[PET-OMat-S (machine-learned potential)] orthorhombic ordered Mg0.2Hg0.8Se0.2Te0.8 (No. 44): VRH shear modulus G = 13.63 GPa, E_Hill = 36.11 GPa, polycrystalline Poisson's ratio ν (Hill average) = 0.325, longitudinal sound velocity vl (polycrystalline) = 2.790 km/s, polycrystalline transverse sound velocity = 1.422 km/s, Debye temperature (elastic) = 145.2 K
[DFT-PBEsol] orthorhombic KInS (No. 63): VRH shear modulus G = 14.50 GPa, E_Hill = 37.57 GPa, polycrystalline Poisson's ratio ν (Hill average) = 0.296, longitudinal sound velocity vl (polycrystalline) = 3.692 km/s, polycrystalline transverse sound velocity = 1.988 km/s, Debye temperature (elastic) = 217.4 K
[PET-MAD-S 1.6 (machine-learned potential)] cubic ZrTl6 (No. 225): VRH shear modulus G = 22.02 GPa, E_Hill = 57.11 GPa, elastic constant C11 = 68.11 GPa, elastic constant C12 = 36.16 GPa, elastic constant C44 = 27.31 GPa, polycrystalline Poisson's ratio ν (Hill average) = 0.297
[MACE-MPA-0 (machine-learned potential)] orthorhombic HfZrCuNiSn4 (No. 25): VRH shear modulus G = 26.59 GPa, E_Hill = 73.47 GPa, polycrystalline Poisson's ratio ν (Hill average) = 0.382, longitudinal sound velocity vl (polycrystalline) = 3.912 km/s, polycrystalline transverse sound velocity = 1.711 km/s, Debye temperature (elastic) = 212.6 K
[PET-OMat-S (machine-learned potential)] tetragonal Cs2TeCl4I2 (No. 87): VRH shear modulus G = 2.59 GPa, E_Hill = 6.50 GPa, elastic constant C11 = 10.75 GPa, elastic constant C12 = 1.74 GPa, elastic constant C13 = 2.40 GPa, elastic constant C33 = 6.28 GPa
[rev-vdW-DF2] tetragonal SiSeS (No. 115), in the GeSeS lattice (remark: doubtful: a control may not isolate what it is meant to, or may not be quite as described): VRH shear modulus G = 18.66 GPa, E_Hill = 45.05 GPa, elastic constant C11 = 119.7 GPa, elastic constant C12 = -8.03 GPa, elastic constant C13 = 9.54 GPa, elastic constant C44 = 12.63 GPa
[DFT-PBEsol] monoclinic Cs2Te5 (No. 12): VRH shear modulus G = 9.02 GPa, E_Hill = 23.33 GPa, polycrystalline Poisson's ratio ν (Hill average) = 0.293, longitudinal sound velocity vl (polycrystalline) = 2.398 km/s, polycrystalline transverse sound velocity = 1.298 km/s
[MACE-MPA-0 (machine-learned potential)] cubic TaCo2Cu (No. 225): VRH shear modulus G = 45.90 GPa, E_Hill = 128.2 GPa, polycrystalline Poisson's ratio ν (Hill average) = 0.396
[DFT-PBEsol] MgCdHgS3 (C2221): VRH shear modulus G = 16.87 GPa, E_Hill = 46.24 GPa, polycrystalline Poisson's ratio ν (Hill average) = 0.371, longitudinal sound velocity vl (polycrystalline) = 4.071 km/s, polycrystalline transverse sound velocity = 1.845 km/s
[PET-MAD-S 1.6 (machine-learned potential)] Cu2GeS3 (Cm), Cm order: VRH shear modulus G = 24.77 GPa, E_Hill = 66.74 GPa, highest phonon frequency at q = 0 for the cell used in the calculation = 368.1 cm-1, total energy with respect to the Imm2-ordered phase = 90.43 meV/atom, polycrystalline Poisson's ratio ν (Hill average) = 0.347, longitudinal sound velocity vl (polycrystalline) = 4.891 km/s [expt.: Cu2GeS3 (high-temperature cubic, F-43m): longitudinal speed of sound 5.66 km/s (polycrystal, ultrasonic)]
[PET-OMat-S (machine-learned potential)] tetragonal ordered LaPd2Ga0.5Al1.5 (No. 115): VRH shear modulus G = 14.34 GPa, E_Hill = 40.90 GPa, elastic constant C11 = 129.9 GPa, elastic constant C12 = 59.73 GPa, elastic constant C13 = 83.04 GPa, elastic constant C33 = 118.3 GPa
[PET-OMat-S (machine-learned potential)] tetragonal Mg2GdAu (No. 139): VRH shear modulus G = 22.75 GPa, E_Hill = 60.86 GPa, highest phonon frequency at q = 0 for the cell used in the calculation = 254.6 cm-1, polycrystalline Poisson's ratio ν (Hill average) = 0.338, longitudinal sound velocity vl (polycrystalline) = 3.424 km/s, polycrystalline transverse sound velocity = 1.695 km/s